Computed values

r²SCAN on HSE06 geometries predicts that B(Mg)–B(Mg) in rocksalt magnesium monoxide (charge -1, spin 1/2, about C2v symmetry, nucleus: Mg with 6 O at 2.05 to 2.20 Å, 2.7 Å from the atom with the most spin, mean of 4 alike) has an e²qQ/h for ²⁵Mg of 4.63 MHz and a net unpaired spin inside the atomic Voronoi polyhedron of 0.002 electrons.